{"formula": "BiICl4", "sg": "C2/c", "xc": "r2SCAN+rVV10", "band centre from the valence band top (filled shells, Cl 3p) [eV]": -2.30}
{"formula": "LiCeZnAs2", "sg": "P3m1", "xc": "r2SCAN", "energy above hull [meV/atom]": 16, "cohesive energy [eV/atom]": 3.61, "density [g/cm³]": 5.55}
{"formula": "Zr4CoAu", "sg": "P4/mcc", "xc": "r2SCAN", "states at the Fermi level per eV per atom of its element (Zr 4d)": 1.01, "states at the Fermi level per eV per atom of its element (Co 3d)": 0.70, "states at the Fermi level per eV per atom of its element (Au 5d)": 0.090}
{"formula": "Cu6NbVTe8", "sg": "P-42m", "xc": "r2SCAN+rVV10", "mean Bader basin volume (Cu) [Å³]": 15.9, "mean Bader basin volume (Nb) [Å³]": 15.8, "mean Bader basin volume (V) [Å³]": 11.7, "mean Bader basin volume (Te) [Å³]": 35.4}
{"formula": "Ti2HfC3", "sg": "Immm", "xc": "r2SCAN", "quadrupole coupling size (Ti) [MHz]": 4.89, "highest NQR line (Ti) [MHz]": 1.04}
{"formula": "PdLiNaO2", "sg": "Imm2", "xc": "r2SCAN shifted to the HSE06 gap", "onset of direct absorption at 1 per μm [eV]": 3.82, "calculated onset above band gap [eV]": 0.68, "onset of direct absorption at 10 per μm [eV]": 3.90, "direct absorption at 589 nm [per μm]": 0.00, "efficiency of an ideal solar cell 0.5 μm thick by direct absorption [%]": 0.2}
{"formula": "TaSr2K3O6", "sg": "C2/m", "xc": "r2SCAN", "electron density of states mass [m_e]": 0.58, "effective density of conduction states at 300 K [per cm³]": 1.1e+19, "distance to the next conduction band [eV]": 1.00, "hole mass [m_e]": 4.8, "hole density of states mass [m_e]": 16, "effective density of valence states at 300 K [per cm³]": 1.6e+21}
{"formula": "GeIrS", "sg": "P21/c", "xc": "r2SCAN", "electron density of states mass [m_e]": 2.6, "effective density of conduction states at 300 K [per cm³]": 1.1e+20, "distance to the next conduction band [eV]": 0.00, "hole mass [m_e]": 0.46, "hole density of states mass [m_e]": 0.52, "effective density of valence states at 300 K [per cm³]": 9.5e+18}